Computed values

Within MACE-MPA-0 (machine-learned potential), GeSi5 (P2/c) ((001) in-plane biaxial strain of +3%) is found to have an energy relative to the unstrained cell of 14.32 meV/atom and a mean in-plane stress, positive in tension of 3.651 GPa.
Within PET-MAD-S 1.6 (machine-learned potential), Ba2SnTiO6 (Fm-3m) (-3% uniaxial strain along [110]) is found to have an energy relative to the unstrained cell of 10.65 meV/atom and a uniaxial stress, positive in tension of -8.625 GPa.
CaGe2O5 (P-1) (-2.25% biaxial strain in the (001) plane, other dimensions held) was studied in rigid-ion Morse (force field) (remark: doubtful), where its energy relative to the unstrained cell equals 13.13 meV/atom and its mean in-plane stress, positive in tension equals -8.397 GPa.
Within rev-vdW-DF2, HoSCl (Pmmn) (ε_[001] = +1.5%, uniaxial) (remark: doubtful: the cells may be in different spin or electronic states, so their differences needn't come from the stated change) is found to have an energy relative to the unstrained cell of -59.50 meV/atom and a uniaxial stress, positive in tension of 0.047 GPa.